## rhombohedral Ti5(CN2)N4 (R-3m, rhombohedral)
DFT-r2SCAN results
formation energy: -1.50 eV/atom

## orthorhombic Ag2SO4
DFT-r2SCAN results
formation energy: -0.99 eV/atom
experimental value: formation enthalpy -715 kJ/mol (orthorhombic, 298 K)

## Na3IrCl6 (P-31c)
DFT-r2SCAN results
formation energy: -1.54 eV/atom

## SrYPd2 (R3)
DFT (LDA) results
formation energy: -0.66 eV/atom